| Formula | Space group | Method | Remark | Total magnetic moment per atom [μB/atom] |
|---|---|---|---|---|
| HfW₂O₈ (hafnium tungstate) | #163 | r2SCAN+rVV10 | - | 0.00 |
| Tb2MgNi2 | P4/mbm | r²SCAN | 4f moments left out | 0.00 |